{"formula": "underdense amorphous InGaZnO₄ of density 4.75 g/cm³", "case": "In atom (bonded to 6 O; 3.94 Å from the defect) at an O vacancy (charge 0; the missing O was bonded to 3 In; nearest metals In at 1.8 Å, In at 1.9 Å, In at 2.3 Å, Ga at 3.2 Å and Zn at 3.6 Å)", "xc": "r2SCAN", "remark": "not checked against measurements; a learned potential made the glass; with the core hole its sign may differ", "initial-state In 1s core-level binding energy shift relative to the In average in the defect-free film [eV]": -0.26, "initial-state In 1s core-level binding energy shift relative to the same atom in the defect-free structure [eV]": 0.03}
{"formula": "amorphous 3:1:2 indium-gallium-zinc oxide", "case": "In atom (bonded to 5 O; 3.13 Å from the defect) at an O vacancy (charge +2; the missing O was bonded to 1 In, 1 Ga and 2 Zn; nearest metals Zn at 2.6 Å, Zn at 2.9 Å, Ga at 3.1 Å, In at 3.1 Å and In at 3.4 Å)", "xc": "r2SCAN", "remark": "not checked against measurements; a learned potential made the glass; includes a lasting rearrangement of the glass; without the cell's charged background, about 0.2 eV higher per unit of positive charge; with the core hole its sign may differ", "initial-state In 1s core-level binding energy shift relative to the In average in the defect-free film [eV]": 0.42, "initial-state In 1s core-level binding energy shift relative to the same atom in the defect-free structure [eV]": 0.03}
{"formula": "amorphous In-Ga-Zn oxide (In:Ga:Zn = 3:2:1)", "case": "In atom (bonded to 5 O; 3.48 Å from the defect) at interstitial H (charge -1; as H on metal; nearest metals Ga at 1.6 Å, In at 2.5 Å, In at 2.7 Å, Ga at 3.2 Å and Ga at 3.3 Å)", "xc": "r2SCAN", "remark": "not checked against measurements; a learned potential made the glass; usually not the lowest form at this charge; includes a lasting rearrangement of the glass; without the cell's charged background, about 0.2 eV higher per unit of positive charge; with the core hole its sign may differ", "initial-state In 1s core-level binding energy shift relative to the In average in the defect-free film [eV]": 0.18, "initial-state In 1s core-level binding energy shift relative to the same atom in the defect-free structure [eV]": 0.10}
{"formula": "amorphous 4:1:1 indium-gallium-zinc oxide", "case": "In atom (bonded to 6 O; 3.47 Å from the defect) at interstitial H (charge -1; as a hydroxyl; nearest metals Ga at 2.4 Å, In at 2.6 Å, In at 2.7 Å, In at 2.8 Å and In at 3.2 Å)", "xc": "r2SCAN", "remark": "not checked against measurements; a learned potential made the glass; metals trap two of the electrons, and in HSE06 such forms are almost never as stable as charge +1; includes a lasting rearrangement of the glass; without the cell's charged background, about 0.2 eV higher per unit of positive charge; with the core hole its sign may differ", "initial-state In 1s core-level binding energy shift relative to the In average in the defect-free film [eV]": 0.20, "initial-state In 1s core-level binding energy shift relative to the same atom in the defect-free structure [eV]": 0.15}